Computed values

1. (0001)-oriented β-Si3N4 with 6.0 NH2 and 6.0 NH surface species per nm², band of the Si-N stretch of NH2 bonded to Si (2 modes per cell) at the reacting site before the step N-HfCl(NH2)2* + NH3 → N-Hf(NH2)3* + HCl (earlier: HfCl4 binds at N-H and loses Cl as HCl, then NH3 replaces the grafted group's Cl with NH2, releasing HCl (twice)), in-plane cell area of 1.5 nm²: PBEsol (remark: such values missed their lab check in r2SCAN+rVV10; less sure, as it couples to atoms that were held) intensity-weighted mean harmonic frequency 829 cm-1
2. the gas-phase dissociative electron attachment e⁻ + Ti(OMe)4(AsH3) → Ti(OMe)3(AsH3)⁻ + OCH3: B2GP-PLYP-D3(BJ)//ωB97X-D3(BJ) (remark: not checked against measurements; a ground state's spin is unsure) thermodynamic threshold (T = 0 K) 4.10 eV
3. a single W adatom on Cu(111) with Al in a quarter of its top layer: r2SCAN+rVV10 (remark: this method missed its lab check on metal adatoms; functionals disagree on its spin; the added element's arrangement is assumed) energy change on adsorbing an isolated atom on the surface (negative if bound) -3.380 eV
4. TiSi2(111) surface reaction Si3H8* → SiH3SiH2SiH2* + H* (C54 structure, Si-terminated slab, 5.9 at./nm² of preadsorbed I), in-plane cell area 1.36 nm²: harmonic transition-state theory on optB88-vdW//rev-vdW-DF2 (remark: the same calculation in rev-vdW-DF2 missed its lab check on clean surfaces' barriers; the layer has a lower arrangement that the search missed; the layer rearranges into a higher form than its reference, and a lower one may exist; any barrier to entering the layer is left out) log10 of the unblocked reaction probability per gas-surface encounter at 300 °C (no blocking by the layer) -6.2
5. the aqueous cleavage of the Si-Cl bond of Si(SiH3)3-Cl (a cluster model of silicon after a halogen's etch) by HF2⁻, 6 further explicit waters, etchant at 1 mol/L, associative path: LC-ωPBE-D3(BJ)/SMD//B3LYP-D4 (remark: this method missed its lab check; no saddle was found, so a constrained structure stands in for it) relative Gibbs energy of TS1 (Si-F bond forming and H transfer, 25 °C, separated reactants taken as zero) 44.2 kJ mol⁻¹, ΔG_TS2 relative to the free reactants (Si-Cl breaking, T = 25 °C) 4.7 kJ mol⁻¹
6. Ga in place of one Si atom 0.4 Å below the Si-terminated ZrSi2(021) surface, axes c < a < b: rev-vdW-DF2 vertical position of Ga above the clean surface's outermost atoms -0.29 Å, distance of Ga from the ideal lattice position 0.12 Å, nearest-neighbor Ga–Si distance 2.61 Å, nearest-neighbor Ga–Zr distance 2.84 Å, Bader charge on Ga -0.26 e, Δr_max (host atoms) 0.05 Å
7. gallium(III) nitride, nitrogen–germanium complex (N_i–Ge_Ga), lowest-energy structure taken separately for each charge: r2SCAN (remark: not checked against measurements) min eig(Pij), elastic dipole tensor, q = +1, EF − E_VBM = 0 (positive for expansion) 7.7 eV, second-largest principal value of the elastic dipole tensor Pij at q = +1 with the Fermi level at the valence band edge (positive sign for expansion) 13.8 eV, elastic dipole tensor, max. principal value (q = +1, EF at VBM, > 0 for expansion) 21.8 eV
8. vitreous Y2O3, reaction Y-O + HBr → Y-Br + H-O of one molecule with one Y-O bond, a single bond of length 2.2 Å selected for low TS energy, target Y bound to 6 O, departing O bound to 4 Y at 92°, 113° and 136° from the bond: r2SCAN on r2SCAN+rVV10 geometries (remark: the same calculation in r2SCAN+rVV10 missed its lab check on reaction energies; a learned potential made the glass; other bonds change too; the search is unsure in glasses with a metal; the molecule falls apart with no barrier; includes a lasting rearrangement of the glass) reaction energy relative to the gas-phase molecule and the pristine glass (negative = exothermic) -0.92 eV
9. CH3CH2OH* → CH3CH2O* + H* on EtCp-precovered Rh(111) (1.9 EtCp/nm²), in-plane cell area 1.57 nm²: rev-vdW-DF2 (remark: this method missed its lab check on clean surfaces' barriers; any barrier to entering the layer is left out) Ea,app (from the gas-phase reactant) 0.05 eV
10. TS1 for H3O⁺ acid hydrolysis of the Si-O bond in Si(OSiH3)(OH)2-OSiH3, a SiO2 cluster model, in water, 2 further explicit waters, etchant at 1 mol/L, associative path; at this point: Si-O forms and H transfer: B3LYP-D4/C-PCM Si–O_LG distance (LG: leaving group) 1.760 Å, magnitude of the imaginary wavenumber 309 cm-1, internuclear distance of the nascent Si–O bond 2.149 Å, attack angle relative to the bond to the leaving group 178 degrees
11. rhombohedral lanthanum aluminum oxide, fluorine–calcium complex (F_O–Ca_La), defect charge of 0: r2SCAN average net Bader charge of 4 oxygen atoms at a distance of 2.5 Å from the defect centre -1.56 e, average net Bader charge of 2 aluminum atoms at a distance of 2.5 Å from the defect centre 2.52 e, average net Bader charge of 4 oxygen atoms at a distance of 3.3 Å from the defect centre -1.57 e, average net Bader charge of 4 oxygen atoms at a distance of 3.6 Å from the defect centre -1.56 e, average net Bader charge of 2 oxygen atoms at a distance of 4.2 Å from the defect centre -1.56 e
12. amorphous-phase Ga2O3, O atom (neighbours Ga at 1.88 Å (which has 4 O), Ga at 1.90 Å (4 O), Ga at 1.94 Å (4 O); 2.56 Å from the defect) at an O vacancy (charge 0; the missing O was bonded to 3 Ga; nearest metals Ga at 1.4 Å, Ga at 1.8 Å, Ga at 2.2 Å, Ga at 2.8 Å and Ga at 3.0 Å): r2SCAN (remark: not checked against measurements; a learned potential made the glass; with the core hole its sign may differ) O 1s binding energy shift in the initial-state approximation, relative to the O mean in the pristine film 0.87 eV, initial-state ΔBE(O 1s) vs. the same atom without the defect 0.57 eV
13. tetragonal Al3Ru2 [#139], S bound to the Ru vacancy, S coordinated by 4 Ru and 5 Al, one Al displaced from its site onto the Ru sublattice, vacancy formation energy included, S referenced to S2 gas and removed Ru to elemental Ru: RPBE on rescaled r2SCAN geometries (remark: not checked against measurements) dissolution energy neglecting zero-point vibrations 1.14 eV, energy of solution corrected for zero-point vibrations using r2SCAN frequencies 1.18 eV
14. non-crystalline In-Ga oxide of metal composition In:Ga = 2:1, O atom (bonded to 3 In at 2.08 to 2.23 Å), defect-free, melt-quenched sample 5: HSE06 on r2SCAN geometries (remark: such values missed their lab check; a learned potential made the glass) electric quadrupole coupling constant C_Q of the O-17 nucleus 2.07 MHz
15. gas-phase dissociative electron attachment e⁻ + NbF4(OtBu) → NbF4 + OtBu⁻: ωB97M-V//ωB97X-D3(BJ) (remark: not checked against measurements) thermodynamic threshold (T = 0 K) 2.25 eV
16. Li_i in amorphous HfO2, in charge state +1, mean value across supercells: PBEsol on r2SCAN geometries (remark: not checked against measurements; a learned potential made the glass; a lower path may be missing) Em for migration 10 Å away from the lowest-energy site 1.83 eV
17. low-k OSG hydrolysis in water with H3PO4 assisting (cluster Si(CH3)3-OH, Si-O bond broken), microsolvated by 3 extra waters, 1 mol/L etchant, associative route: LC-ωPBE-D3(BJ)/SMD//B3LYP-D4 (remark: this method missed its lab check; in ωB97M-V/SMD it lies below a neighboring minimum, so is no barrier from that side) free energy of the second transition state (Si–O bond breaking and hydrogen transfer) with respect to the isolated reactants at 25 °C 77.3 kJ mol⁻¹
18. isolated Pt adatom on the clean, W-terminated WC(0001) surface: RPBE (remark: the same calculation in r2SCAN+rVV10 missed its lab check on barriers) minimum activation energy for surface diffusion by hopping 0.605 eV
19. cubic gallium(III) arsenide [#216], Sn_Ga substitutional defect at a 90° Shockley partial with As core, Burgers vector 1/6⟨112⟩, line along ⟨110⟩, glide plane (111), core structure: glide set, with the double-period reconstruction, one defect per 16.0 Å of line: HSE06 on r2SCAN geometries (remark: not checked against measurements) most stable charge state at the dislocation core with the Fermi level at mid-gap -1 e, stable q (bulk site, EF − EV = Eg/2) 1 e
20. amorphous form of AlOF, ligand transfer F* + B(CH3)3 → CH3* + BF(CH3)2, which hands CH3 to a top Al atom (originally bonded to 4 F and 2 O), surface area of 1.39 nm² per cell: ωB97M-V//r2SCAN+rVV10 (remark: r2SCAN+rVV10 missed its lab check on barriers; includes a rearrangement after desorption; one site of one small amorphous model; the starting site has a lower form) largest cumulative energy rise from any state to a later one on the reaction and desorption pathway 1.54 eV
21. vacancy-compensated Ga-doped Pca2₁ ZrO2, Ga on 6.25% of cation sites and vacancies on 1.56% of O sites, in-plane lattice fixed to the polar phase's (111) plane at +1% biaxial strain, most stable orientation of this phase, one Zr30Ga2O63 special quasirandom structure: r2SCAN+rVV10 average effective coordination number of Ga 4.9, mean bond length at Ga sites 1.965 Å, average effective coordination number of Zr 6.5, mean bond length at Zr sites 2.142 Å, average effective coordination number of O 3.3, mean bond length at O sites 2.131 Å
22. F/a-HfO2 at 6.7 F atoms nm⁻², surface F atom (bonded to Hf; accepting an H bond from N; 1.6 Å below the adsorbate-free surface's top heavy atom) beside intact adsorbed NH3, adsorbate coverage of 0.84 per nm²: r2SCAN+rVV10 (remark: one small patch, and a learned potential made the glass; the surface is metastable, as it has a lower form; a bond of the surface opens) bond length d(F-Hf) 1.96 Å, d(H···A) of the H-bond accepted from N 2.03 Å
23. non-crystalline Ga-Zn oxide of metal composition Ga:Zn = 1:2, Ga atom (bonded to 4 O at 1.83 to 1.87 Å) (the highest in coupling of 3 such), defect-free, melt-quenched sample 5: r2SCAN (remark: such values missed their lab check; a learned potential made the glass) NQCC C_Q for Ga-71 16.1 MHz, quadrupolar asymmetry parameter ηQ 0.37
24. dissociation of adsorbed Cu(CH3N(CH2)CH2CH(CH3)O) into adsorbed Cu and adsorbed CH3N(CH2)CH2CH(CH3)O on Al/Cu-terminated θ-CuAl2(101): harmonic transition-state theory on RPBE//rev-vdW-DF2 (remark: the surface itself rearranges; an earlier saddle may be higher) log10 k_fwd (s⁻¹) at 200 °C 6.0, log10 k_fwd (s⁻¹) at 300 °C 7.1, log10 k_fwd (s⁻¹) at 400 °C 7.9, log10 of the reverse rate constant in s⁻¹ at 300 °C, per site at unit coverages 8.2